- reaction CuH* + H* → Cu* + H2* on Al/Cu-terminated θ-CuAl2(101): harmonic transition-state theory on r2SCAN+rVV10//rev-vdW-DF2 (remark: the same calculation in rev-vdW-DF2 missed its lab check on barriers; the saddle is only one stage's, and another may be higher; DFT didn't follow the whole path) common logarithm of the rate constant of the forward reaction in s⁻¹ per site, at 200 °C and unit coverages 2.2, common logarithm of the rate constant of the forward reaction in s⁻¹ per site, at 300 °C and unit coverages 4.2, common logarithm of the rate constant of the forward reaction in s⁻¹ per site, at 400 °C and unit coverages 5.6, lg(k_rev/s⁻¹) at 300 °C, site-normalised, unit coverages 5.8
- monoclinic Ga2O3, Sn(Ga)–C(O) center, charge 0, spin 1/2, on the Ga site with 6 O at a mean 2.00 Å and the O site with 3 Ga at a mean 1.87 Å, about Cs symmetry, nucleus: Ga with 6 O at 1.95 to 2.11 Å, 3.36 Å from the atom with the most spin: PBEsol on HSE06 geometries (remark: this charge is never the stable one; the isotropic part lacks core polarization) A_iso(⁶⁹Ga) -8.06 MHz, Ga-69 dipolar hyperfine constant A_dip (A∥ = A_iso + 2A_dip) 0.39 MHz
- Ir(acac)3 adsorbed on Ir(211) precovered with 5.5 CH3 per nm², 1.82 nm² cell, acac: acetylacetonate: rev-vdW-DF2 net QTAIM charge on the adsorbate -0.03 e, change in surface work function after adsorption -1.02 eV, highest-frequency harmonic mode of the adsorbate 3111 1/cm
- Ge(100)-(2×1), with one F on each dimer atom, etch step (*Ge)2(*GeF)GeF + Cl2(g) → (*Ge)2GeClF + *GeClF (Cl2 breaking the Ge-Ge dimer bond), 1.28 nm² cell: r2SCAN+rVV10 (remark: a state is metallic, and so sensitive to the k-mesh) difference in outward supercell dipole between the transition state and the starting surface (TS minus surface) 0.20 e Å
- B in place of Zn at the 180° domain wall on (21-30) in wurtzite ZnO, an IDB* with a kink every 2½ cells, whose step moves those kinks, charge +1, one defect per 89 Å² of wall: LDA on r2SCAN+rVV10 geometries (remark: not checked against measurements; uncorrected for its images' field, which can attract the wall) activation energy of the single wall step that crosses the defect, taken in the easier direction 0.625 eV, domain-wall step barrier through the defect, harder direction 0.633 eV, overall DW propagation barrier across the defect site (easier direction) 0.724 eV, overall activation energy for the domain wall to cross the defect, harder direction 0.725 eV
- As vacancy close to the GaAs(110)/HfO2 interface, d = 3.1 Å from interface 1 on the GaAs side, upper GaAs (110) face contacting HfO2, 4×Ga coordination: hybrid DFT (HSE06) (remark: one site in one model; the defect moves or rebonds away from this site) M_tot (spin) for charge state 0 1 μB, shortest Ga···Ga separation across the vacancy, charge state 0 3.46 angstrom, peak single-atom spin from Hirshfeld population analysis, on Ga, in the 0 charge state 0.38 μB
- RhCp(CO)2 adsorbed on Rh(211) precovered with 11.2 H per nm², simulation cell of 1.78 nm² in the surface plane: r2SCAN+rVV10//rev-vdW-DF2 (remark: the same calculation in rev-vdW-DF2 missed its lab check on clean surfaces; an adsorbate's ring lies on the surface, and has nearly left its metal; a bond is so stretched that an adsorbate may be little more than its pieces; it may split as it lands; the slab's lower magnetic state isn't used) change in adsorbate binding energy from the clean surface (positive = weakened, negative = strengthened) 1.08 eV
- cubic diamond (C), S(C) center, charge +1, spin 1/2, about C3v symmetry, nucleus: C with 4 C at 1.54 to 1.56 Å, 2.83 Å from the atom with the most spin, mean of 3 alike: DD-PBE0 on HSE06 geometries isotropic HFCC for ¹³C 12.6 MHz, ¹³C anisotropic hyperfine parameter b (A∥ = a + 2b) 0.89 MHz, site spin magnetisation (Voronoi-cell integration) 0.006 electrons
- Co(iPr-amd)2 adsorbed on Si-terminated CoSi2(111) precovered with 4.0 I per nm², 1.49 nm² cell, iPr-amd: N,N'-diisopropylacetamidinate: r2SCAN+rVV10//rev-vdW-DF2 (remark: the same calculation in rev-vdW-DF2 missed its lab check on clean surfaces; may be bound too weakly, as this method favours another spin) adsorption energy E_ads (negative = bound) -1.19 eV
- thermal ALD of Co on Co(0001) from Co(tmeda)Cl2, then O2, then CH3OH, doses: 10 Pa for 2 s then 100 Pa for 10 s then 100 Pa for 10 s, with 5 s purges, tmeda: tetramethylethylenediamine: a mean-field microkinetic model on rev-vdW-DF2 (worse than guessing on published processes) (remark: this model missed its lab check; may miss an oxide, with no Hubbard U; the model has no sink for the precursor's carbon, so any that stays limits growth; no growth of Co, with solid Co3O4 favoured; that may be false, as this functional puts deposition too far uphill) net GPC (Co, 100 °C) 0.00 atoms/nm², net GPC (Co, 300 °C) 0.00 atoms/nm², net GPC (Co, 400 °C) 0.00 atoms/nm²
- pristine (110) facet of rutile-phase SnO2, etch step SF4(g) → F (on 1 Sn) + SF3 (on 1 O) (SF4 breaking its S-F bond), periodic slab with a lateral area of 1.29 nm²: r2SCAN+rVV10 (remark: sensitive to the slab's thickness) E_HOMO (slab, before reaction, vs. vacuum) -7.83 eV, vacuum-aligned LUMO level of the starting slab -6.43 eV, outward dipole moment of the cell with the products adsorbed, relative to the unreacted surface 0.03 e Å
- zinc blende ZnS, H(i)–Ag(Zn) center, charge state 0: DFT (r2SCAN) QTAIM charge of a single S atom 2.4 Å away from the defect centre -0.52 e, avg. Bader charge (3 S sites, 2.7 Å from defect center) -0.90 e, avg. Bader charge (3 Zn sites, 3.7 Å from defect center) 0.94 e, QTAIM charge of a single Zn atom 3.9 Å away from the defect centre 0.94 e, avg. Bader charge (3 Zn sites, 4.1 Å from defect center) 0.94 e, avg. Bader charge (3 S sites, 4.7 Å from defect center) -0.94 e
- gaseous Ir(OAc)3, name: tris(acetato)iridium: binary-encounter-Bethe (BEB) theory on G0W0 levels//ωB97X-D3(BJ) (remark: not checked against measurements) Maxwellian-averaged ionization rate coefficient at an electron temperature of 2 eV 8.2e-16 m³/s, Maxwellian-averaged ionization rate coefficient at an electron temperature of 3 eV 6e-15 m³/s, Maxwellian-averaged ionization rate coefficient at an electron temperature of 5 eV 3.8e-14 m³/s, Maxwellian-averaged ionization rate coefficient at an electron temperature of 10 eV 2e-13 m³/s
- gaseous Al(iPr)3, name: triisopropylaluminium: binary-encounter-Bethe (BEB) theory on Hartree-Fock orbitals with an ωB97M-V threshold (remark: this method missed its lab check) maximum of the total ionization cross section σ_ion(E) for electron collisions 28.1 Å²
- freestanding HfO2 membrane with (111) faces and 5 cation layers, derived from the polar oIII polymorph (Pca2_1), polar along c, each face carrying 4 NH in place of 4 O per 45 Å²: r2SCAN+rVV10 (remark: not checked against measurements; sensitive to the arrangement of H) E_vac at the face with positive polarisation charge referenced to E_vac at the face with negative polarisation charge -1.42 eV
- TiC (Fm-3m), Ca on Ti's site: RPBE on r2SCAN geometries (remark: not checked against measurements) heat of solution of calcium (references: bulk Ca and bulk Ti) 5.50 eV